Simulation summary

Formula; Space group; Case; Method; Remark; Result
rhombohedral CdCsAs₃O₆; R3, #146; -; DFT-r2SCAN; doubtful; hole effective mass m_h* harmonically averaged over directions 1.087 m₀
monoclinic SiGe₅N₈; Pm, #6; -; DFT-PBEsol; doubtful; hole effective mass m_h* harmonically averaged over directions 5.838 m₀
Ag2PbO2; C2/c; -1.5% biaxial strain in the (001) plane; DFT-PBE; doubtful; hole effective mass m_h* harmonically averaged over directions 1.028 m₀
triclinic Ag₂MgSiS₄; P1, #1; -; DFT-PBEsol; -; "hole effective mass m_h* harmonically averaged over directions 0.613 m₀; energy difference ΔE with respect to the I4̄ ordered configuration 20.29 meV/atom"
tetragonal AlScN₂; P4/mmm, #123; -; vdW-DF-C09; -; hole effective mass m_h* harmonically averaged over directions 0.304 m₀
SrPbSbI; Pmm2; on the lattice of SrPbAsI; PBE+D3(BJ); -; hole effective mass m_h* harmonically averaged over directions 0.650 m₀
trigonal ZnCdMgO₃; P3m1, #156; (112̄0) biaxial strain, ε = -1%; DFT-PBEsol; doubtful; hole effective mass m_h* harmonically averaged over directions 1.074 m₀
orthorhombic BaCsBr₃; Pnma, #62; -; DFT-r2SCAN; -; hole effective mass m_h* harmonically averaged over directions 1.821 m₀
monoclinic ZnCd₂MgS₄; Pm, #6; (001) biaxial strain, ε = +2.4%; DFT (LDA); -; "hole effective mass m_h* harmonically averaged over directions 0.424 m₀; strain energy 7.398 meV/atom; mean in-plane stress σ_∥ (positive = tensile) 2.248 GPa"
A-type La₂O₃; -; -; DFT (LDA); doubtful; hole effective mass m_h* harmonically averaged over directions 1.725 m₀
monoclinic Mo₂S₃Se; Cm, #8; -; PBE+D3(BJ); -; hole effective mass m_h* harmonically averaged over directions 0.740 m₀
tetragonal Ga₂CaSe₄; I4̄, #82; -; DFT-PBE; -; "hole effective mass m_h* harmonically averaged over directions 1.087 m₀; G_VRH 10.39 GPa; E_VRH 26.87 GPa; C11 58.32 GPa; C12 17.90 GPa"